CoNiSn4 (space group R-3m)
functional: BEEF-vdW
density of electronic states g(E) within roughly 0.2 eV on either side of the Fermi level: 0.482 states/eV per atom

LaCu2Al (space group R-3m)
functional: HSE06 hybrid DFT
density of electronic states g(E) within roughly 0.2 eV on either side of the Fermi level: 0.504 states/eV per atom
average Fermi velocity: 5.067 10⁵ m/s
Voigt–Reuss–Hill shear modulus: 29.85 GPa
E_VRH: 78.40 GPa
elastic stiffness c11: 140.1 GPa
elastic stiffness c12: 48.32 GPa

TiTaZnC (space group R3m)
functional: DFT (PBEsol)
density of electronic states g(E) within roughly 0.2 eV on either side of the Fermi level: 0.648 states/eV per atom
average Fermi velocity: 3.147 10⁵ m/s
Voigt–Reuss–Hill shear modulus: 87.92 GPa
E_VRH: 223.0 GPa
elastic stiffness c11: 310.1 GPa
elastic stiffness c12: 89.24 GPa

MoRuIrO6 (space group P3m1)
functional: r2SCAN+SOC
density of electronic states g(E) within roughly 0.2 eV on either side of the Fermi level: 0.266 states/eV per atom
largest single-site spin moment (m_max): 1.736 μB
maximum absolute site-resolved orbital moment m_orb: 0.059 μB

TiPtGa (space group P63/mmc)
functional: r2SCAN+SOC
density of electronic states g(E) within roughly 0.2 eV on either side of the Fermi level: 0.564 states/eV per atom

A15 V3Sn (space group Pm-3n), -1.5% uniaxial strain along [110]
functional: GAM
density of electronic states g(E) within roughly 0.2 eV on either side of the Fermi level: 1.568 states/eV per atom
total energy per atom referenced to zero strain: 1.013 meV/atom
uniaxial tensile stress (negative in compression): -1.372 GPa

ReRh2 (space group Cmcm), external pressure of 2.5 GPa
functional: DFT (PBEsol)
density of electronic states g(E) within roughly 0.2 eV on either side of the Fermi level: 0.623 states/eV per atom

Ni3N (space group P6322), under biaxial strain of -1.2% in the (10-10) plane
functional: r2SCAN meta-GGA
density of electronic states g(E) within roughly 0.2 eV on either side of the Fermi level: 0.552 states/eV per atom
total energy per atom referenced to zero strain: 2.632 meV/atom
mean biaxial stress (tension positive): -3.767 GPa

SrZn2PtGe (space group I4mm), fixed SrMg2PtGe cell
functional: HSE06 hybrid DFT
density of electronic states g(E) within roughly 0.2 eV on either side of the Fermi level: 0.384 states/eV per atom

MgZrAuZn (space group F-43m)
functional: r2SCAN meta-GGA
density of electronic states g(E) within roughly 0.2 eV on either side of the Fermi level: 0.391 states/eV per atom
average Fermi velocity: 5.968 10⁵ m/s

Ta3Nb3Pt2 (space group Pmm2)
functional: HSE06 hybrid DFT
density of electronic states g(E) within roughly 0.2 eV on either side of the Fermi level: 0.797 states/eV per atom

CeIrSi3 (space group I4mm)
functional: HSE12s
density of electronic states g(E) within roughly 0.2 eV on either side of the Fermi level: 0.238 states/eV per atom
electron spin polarization in an energy window around E_F: -3.91 %